Calculated properties

Ru-decorated Σ17 [001](530) symmetric tilt GB of bcc-Mo, substituted for Mo, areal solute concentration 1.15 atoms/nm² by DFT-r2SCAN → shortest ruthenium-molybdenum distance 2.46 Å, ruthenium solute charge by Bader partitioning -0.90 e, change in grain boundary normal expansion with respect to the clean boundary -0.02 Å